compound  symmetry  system  method  remark  result  expt.
RuAsN  Pmn21  -  DFT-PBEsol  -  average volume per atom 12.3 Å^3/atom  -
NaBiSSe(11-20) surface  R3m  4.1 Å film  DFT-PBEsol  -  average nearest-neighbor distance 2.603 Å; z_max − z_min of the slab's atomic positions 2.040 Å; shortest interatomic contact 2.519 Å  -
GeBi2Sb2Te7  P3m1  Pb substitutional on Sb (Pb_Sb) (site 2 of 2), 25% Pb  rev-vdW-DF2  doubtful  c 24.05 Å  -
MnCoNi6  P4/mmm  neutral missing Co atom (v_Co), 32-atom cell, from the pure elements  MACE-MPA-0 (machine-learned potential)  -  formation energy 1.27 eV  -
GeSiO4  P-421m  neutral Si-on-Ge antisite, 24-atom cell  HSE06@PBE  -  calculated maximum gap around the Fermi energy 5.074 eV; calculated highest occupied to lowest unoccupied eigenvalue gap 5.074 eV  -
SnSSe  Cm  -  PBE+D3(BJ)  -  a-axis length 13.51 Å; lattice constant b 3.752 Å; c 8.755 Å; mass per unit volume 5.306 g/cm^3; average nearest-neighbor distance 2.624 Å; β angle of the conventional unit cell 103.5 deg  -
PdNiGeSi  Pmm2  -  SevenNet-0 (machine-learned potential)  -  lowest zone-centre optic mode frequency (negative when imaginary) 59.24 cm^-1  -
Pb4SeS3  Pm-3m  -  PBE0  doubtful: it includes the strain energy of another functional's geometry  enthalpy of mixing ΔH_mix from the Fm-3m end members PbS and PbSe 9.350 meV/atom  -
pyrite-type RuTe2  -  -  DFT-r2SCAN  -  a-axis length 6.440 Å; mass per unit volume 8.861 g/cm^3; average nearest-neighbor distance 2.667 Å; shortest interatomic contact 2.667 Å  a = 6.36 Å (C2 (pyrite type)), density = 9.066 g/cm³ (pyrite)
SrGaAl2As  P3m1  Ge substituting for Ga, 1 in 6  vdW-DF  doubtful: it includes the strain energy of another functional's geometry  ΔE_sub -0.32 eV  -
TiWGe2Si2  F222  -  DFT-r2SCAN  -  electronic density of states near the Fermi level (within about 0.4 eV) 0.357 states/eV per atom  -
γ-SnF2(001) surface  P41212  8.2 Å film  DFT-PBEsol  -  VBM depth below vacuum 5.80 eV  -
MoSSe  Cm  free-standing 2D crystal, 1 layer  rev-vdW-DF2  -  electron affinity 4.23 eV  -
Hf3ZrN4  Pm-3m  -  DFT-PBE  -  average volume per atom 11.8 Å^3/atom  -
Ba3HfNb2O9  P4/mmm  neutral missing Ba atom (v_Ba) (site 2 of 2), 30-atom cell, from the pure elements  vdW-DF-C09  doubtful: it includes the strain energy of another functional's geometry  formation energy 4.53 eV  -
Al4BP5  Cm  -  DFT-r2SCAN  -  hole eff. mass (directional harmonic avg.) 0.351 m_0  -
Y3InN4  Pmmm  -  DFT-PBEsol  -  a-axis length 3.414 Å; lattice constant b 4.831 Å; c 6.746 Å  -
CdI2  R3m  -  PBE+D3(BJ)  -  ΔEf -0.86 eV per atom  CdI2 (phase not stated): formation enthalpy = -48.4 kcal/mol, or -0.7 eV/atom (298 K)
Ga6TeSe5  Cm  free-standing 2D crystal, 2 layers  r2SCAN+D3(BJ)  -  calculated lowest direct band-gap energy E_dir 1.868 eV  -
InSbSTe2  R3m  -  PBE+D3(BJ)  -  lowest zone-centre optic mode frequency (negative when imaginary) 44.41 cm^-1  -
ZrSi2-type HfGe2(001) surface  -  9.4 Å film  DFT-r2SCAN  -  electronic density of states near the Fermi level (within about 0.2 eV) 0.319 states/eV per atom  -
Mn(001) surface  Fm-3m  7.0 Å film  DFT-PBE  doubtful  average nearest-neighbor distance 2.415 Å; z_max − z_min of the slab's atomic positions 5.098 Å; shortest interatomic contact 2.415 Å  -
θ-Al2O3(100) surface  C2/m  11.5 Å film  DFT-PBEsol  -  electron affinity 2.66 eV  Al2O3 (phase not stated): electron affinity = 1.92 eV
Ga3YN4  P-43m  neutral Ga antisite on the Y site (Ga_Y), 32-atom cell, from the pure elements  RPBE  doubtful: it includes the strain energy of another functional's geometry  formation energy 0.50 eV  -